AuCuGa2Te4 (I-42m) by r2SCAN+SOC => enthalpy of formation -0.28 eV/atom
TlTa₃ (No. 123), at 3 GPa by r2SCAN => average DOS within approximately ±0.2 eV of the Fermi level 0.493 states/eV per atom, ⟨vF⟩ 4.184 10⁵ m/s
In₂Ni (No. 225), biaxial ε∥ = +2%, (001) plane by r2SCAN+rVV10 => V/N 19.7 Å³/atom
CuZn₂CoMg₂ (No. 12) by vdW-DF3-opt2 => average DOS within approximately ±0.2 eV of the Fermi level 0.438 states/eV per atom
Ga5AlP2As4 (R3), +2.4% uniaxial strain along [1-100] by SevenNet-0 (machine-learned potential) => frequency of the lowest Γ-point optical mode (negative values denote imaginary frequencies) 74.31 cm-1
NiAs-type cobalt monoantimonide (No. 194) by PET-OMAD-S (machine-learned potential) (remark: without LO-TO splitting) => highest-frequency Γ mode without LO–TO splitting 271 cm-1
Ti₃Te₂ (No. 139) by r2SCAN+rVV10 (remark: doubtful: it includes the strain energy of another functional's geometry) => enthalpy of formation -0.63 eV/atom
GaInAsP (No. 115), under uniaxial strain of +1.5% in the [001] direction, other dimensions fixed by r2SCAN+D3(BJ)-ATM => calculated VBM–CBM gap 0.78 eV